First-principles data

Task: estimate the HSE06 result for a Li-on-Zn substitution complexed with an In vacancy defect (Li_{Zn}–Vac_{In}) in monoclinic ZnGaInO₄ (P2/m, #10) (with its cations ordered, on the In site with 6 O neighbours at a mean 2.19 Å, net spin 1 μB at charge -1 and 2 μB at charge -2, in a metastable form at charge -1) (remark: may be a broken-symmetry spin state; one charge is never the lowest (negative U); such barriers missed their lab check, and real ones can be far lower).
Answer: classical barrier to electron trapping by the defect in charge state -1, from configuration-coordinate curves 0.36 eV